DFT results

Formula & Symmetry & System & Theory & Work function Φ [eV] \\
\hline
CoNiSi (100) surface & Pnma, no. 62 & 4.9 Å thick layer & GGA-PBEsol & 4.46 \\